Computed values

SCAN run on LuInPbCl6 (space group #149) (remark: doubtful: it includes the strain energy of another functional's geometry) finished: formation energy per atom = -1.79 eV/atom
HSE06 hybrid DFT run on SrReF6 (space group #166) finished: net magnetic moment μ = 0.38 μB per atom
HSE06 hybrid DFT run on LiAgIn2Se4 (space group #82), (100) biaxial strain, ε = +1% finished: electron effective mass m* = 0.17 m_0
HSE06 hybrid DFT run on Ru6Cu2IrCo6 (space group #8) (remark: not the ground state) finished: theoretical energy band gap = 0.00 eV